DFT results

With DFT-PBEsol, we obtain for antipolar orthorhombic (Pbca) ZrO2 with Sr on 3.12% of the cation sites and compensating vacancies on 1.56% of the O sites (clamped to the polar phase's (111) plane at +3% biaxial strain, in its own lowest orientation, one quasi-random Zr31SrO63 cell) (remark: not checked against measurements) an energy relative to the polar Pca21 film of 5.2 meV per formula unit.

Calculations on the reaction 1/2 [RuF5]2(g) + 5/2 H2(g) → Ru(s) + 5 HF(g) with r2SCAN+rVV10//rev-vdW-DF2 (remark: this method missed its lab check, putting depositions too far uphill) yield an electronic reaction energy of -2.96 eV, a reaction free energy with each gas at 1 bar (200 °C) of -4.19 eV, a reaction free energy with each gas at 1 bar (300 °C) of -4.51 eV and a reaction free energy with each gas at 1 bar (400 °C) of -4.81 eV.

Calculations on the pair of off-center substitutional O atoms on Ir sites in iridium (Ir) in Fm3̄m, #225 (108-site supercell, 3.05 Å apart, on lattice sites 3.85 Å apart, sharing no host neighbours, each O beside 3 Ir) with DFT-r2SCAN (remark: this method missed its lab check on indium's pairs in Cu and Ag; may include binding to the vacancy beside O; the interaction reaches far, so further shells and periodic images may matter) yield a binding energy (positive if they attract) of 0.325 eV.

Calculations on gaseous ZnI2 (name: zinc diiodide) with ωB97M-V//ωB97X-D3(BJ) yield a vertical ionization energy of 9.75 eV.

With r2SCAN+rVV10, we obtain for SiCl4 adsorbed on bare TaC(100) (coverage 0.78 per nm², intact) a net Bader charge on the adsorbate of -0.30 e and a work function change on adsorption of 0.48 eV.

With LAK ΔSCF on r2SCAN geometries, we obtain for an O atom (neighbours Ga at 1.84 Å (which has 5 O), Ga at 1.85 Å (4 O), Zn at 2.16 Å (5 O), Zn at 2.44 Å (5 O)) in amorphous indium gallium zinc oxide with an atomic ratio of In:Ga:Zn = 1:2:1 (defect-free quenched configuration #1) (remark: not checked against measurements; a learned potential made the glass) a core-level O 1s binding-energy shift (relative to its element's mean in the defect-free film) of -0.13 eV.

Calculations on the surface reaction Al(CH₃)₂(ads) + MoCl₅(ads) → Al(CH₃)₂Cl(ads) + MoCl₄(ads) on Mo(110) with rev-vdW-DF2 (remark: this method puts whole depositions too far uphill) yield a reaction energy (each species adsorbed separately) of -0.92 eV.

With one-shot HSE06 on r2SCAN+rVV10 orbitals and geometries, we obtain for a T-phase (P42/nmc) ZrO₂ (100) film with 8 layers of metal ions and vacuum on both sides (Miller indices referred to a 3.6 × 3.6 × 5.2 Å cell, NH substituted for O, 3 per 37 Å² surface cell on each side) (remark: not checked against measurements) an energy of the crystal that it was cut from relative to the bulk monoclinic (P21/c) phase of 96.6 meV per cation.

Calculations on the dipolar dissociation (DD) channel e⁻ + CH₂Br → Br⁻ + [CH₂]⁺ + e⁻ (gas phase) with CCSD(T)//ωB97X-D3(BJ) (remark: not checked against measurements) yield a thermochemical threshold energy at 0 K of 10.42 eV.

Calculations on [Ru(H₂O)₆]³⁺(aq) + I⁻(aq) ⇌ [RuI(H₂O)₅]²⁺(aq) + H₂O with LC-ωPBE-D3(BJ)/SMD//B3LYP-D4 with no outer waters (remark: the same calculation in ωB97M-V/SMD missed its lab check; the method's mean absolute error on like measurements is 8.8 log units) yield a log10 of the binding constant at 25 °C of 9.7.

Calculations on the removal of one oxygen atom from an isolated GaOCl molecule to leave GaCl with B2GP-PLYP-D3(BJ)//ωB97X-D3(BJ) (remark: not checked against measurements) yield a bond dissociation energy at 0 K of 3.14 eV.

With r2SCAN+rVV10, we obtain for the band of the twist of BH2 bonded to Ge and Si (mixed with the Ge-B stretch of BH2 bonded to Ge and Si; the higher in wavenumber of 2 such; one mode per cell) at the reacting site after the step BH3(g) + H* → BH2* + H2(g) (at a surface Ge atom next to Si) on Si(001)-(2×1):H surface (in-plane cell area of 2.4 nm²) (remark: the product may have lower forms) a harmonic wavenumber of 632 cm-1.

Calculations on gaseous Hf(NCO)⁻ (triplet, anion of: (isocyanato)hafnium) with B2GP-PLYP-D3(BJ)//ωB97X-D3(BJ) (remark: the singlet is spin-contaminated, so the true gap is probably about twice this) yield an electronic energy of the singlet relative to the triplet of 0.20 eV.

Calculations on an N atom (in C9H24N3Zr; bonded to 2 C and Zr, and to Si of the surface) of reacted Zr(NEtMe)4 (split into C9H24N3Zr (on O and Si) and C3H8N (on Si)) on SiO₂ (amorphous, dried, strained and exposed Si, free OH: 1.4/nm²) (adsorbate coverage of 0.69 per nm²) with r2SCAN+rVV10 (remark: one small patch, and a learned potential made the glass; the surface is metastable, as it has a lower form; other products may be lower) yield a shortest bond length N-C of 1.49 Å, a longest bond length N-C of 1.50 Å, a bond length N-Zr of 2.51 Å, a bond length N-Si (to the surface) of 1.78 Å and a height above the adsorbate-free surface's top heavy atom of 0.2 Å.

Calculations on ZrO₂ (polar orthorhombic, Pca2_1) co-doped with La on 12.5% and Ti on 6.25% of cation sites, with charge-compensating vacancies on 3.12% of the O sublattice (zero stress, single Zr₂₆La₄Ti₂O₆₂ SQS, single domain, axis 1 ∥ long axis, axis 3 ∥ P (fluorite reference)) with DFT-r2SCAN (remark: not checked against measurements; the polar phase is strongly distorted) yield a piezoelectric constant d31 of 8.4 pm/V, a piezoelectric constant d32 of -6.3 pm/V, a piezoelectric constant d15 of 10.8 pm/V and a piezoelectric constant d24 of 49.0 pm/V.

Calculations on the reaction Al(CH3CH(CH2)CH3)2I* → Al(CH3CH(CH2)CH3)I* + CH3CH(CH2)CH3* on Al-terminated θ-CuAl2(001) with optB88-vdW//rev-vdW-DF2 (remark: this method puts whole depositions too far uphill) yield a reaction energy (each species adsorbed separately) of -0.18 eV.

With LAK ΔSCF on r2SCAN geometries, we obtain for an O atom (neighbours In at 2.11 Å (which has 5 O), In at 2.12 Å (6 O), In at 2.21 Å (5 O), In at 2.32 Å (6 O)) in amorphous indium gallium zinc oxide with an atomic ratio of In:Ga:Zn = 2:1:1 (defect-free quenched configuration #4) (remark: not checked against measurements; a learned potential made the glass) a core-level O 1s binding-energy shift (relative to its element's mean in the defect-free film) of 0.12 eV.

Calculations on GeRh₃Y₂ in R3̄m, #166 with DFT-HSE06 (remark: not checked against measurements) yield a Fermi surface area summed over both spins of 22.1 Å⁻², a mean Fermi velocity of 6.02 ×10⁵ m/s and a density of states at the Fermi level of 0.436 states/(eV atom).

With rev-vdW-DF2, we obtain for the reaction CoCp2(g) + 2 Al(CH3)2Cl(g) + 6 H2(g) → CoAl(s) + Al(CH3)Cl2(g) + 2 CH3CHCH2(g) + 2 C2H4(g) + CH3(g) + 2 CH4(g) (remark: this method missed its lab check, putting depositions too far uphill) an electronic reaction energy of -2.59 eV, a reaction free energy with each gas at 1 bar (200 °C) of -1.49 eV, a reaction free energy with each gas at 1 bar (300 °C) of -1.44 eV and a reaction free energy with each gas at 1 bar (400 °C) of -1.37 eV.

With DFT-HSE06, we obtain for Zr on Si's site in alpha-Si3N4 in P31c (on the 6c site with 4 N neighbours at a mean 1.74 Å) an emission width at 300 K (hole capture at charge -1) of 0.67 eV.

With HISS, we obtain for N on O's site near the interface of amorphous Al2O3 on amorphous InGaZn4O7 (6.4 Å into the amorphous InGaZn4O7 from interface 1) (remark: one site in one model; includes a wider rearrangement of the stack; the same calculation in HSE06 missed its lab check) a transition level above valence band of amorphous InGaZn4O7 (+3/+2) of 1.66 eV, a transition level above valence band of amorphous InGaZn4O7 (+2/+1) of 1.91 eV, a transition level above valence band of amorphous InGaZn4O7 (+2/-1) of 1.96 eV and a transition level above valence band of amorphous InGaZn4O7 (+1/-1) of 1.98 eV.

With rev-vdW-DF2//r2SCAN+rVV10, we obtain for the reaction Cl* + H* → HCl(g) (recombinative desorption) at two neighbouring rebonded atoms at a step's foot (Ge-Cl and Ge-H) on (001)-oriented silicon with an otherwise bare 2×1 surface and rebonded SB step edges (A = 4.73 nm² per surface cell) (remark: not checked against measurements; a structure isn't fully relaxed; the steps were kept buckled, though a level form with spins is lower in some methods) a reaction energy (to the separated products) of 1.79 eV.

Calculations on interstitial Mo in tetragonal PbTiO3 in P4mm with r2SCAN with HSE06 band edges (remark: a lower state may be missing; an unsure finite-size correction; such peaks were too low in GaN) yield an emission peak if radiative (hole capture at charge +3) of 1.07 eV.

With DFT-HSE06, we obtain for amorphous indium gallium oxide (1:5 In:Ga) with one O replaced by F (averaged over 6 sites where the replaced O was coordinated by 1 In and 2 Ga) (remark: a learned potential made the glass; not checked against measurements) a reaction energy of filling the O vacancy (negative if favourable) (from ½F2, charge 0 when empty and +1 when filled, Fermi level at the conduction band minimum) of -4.00 eV.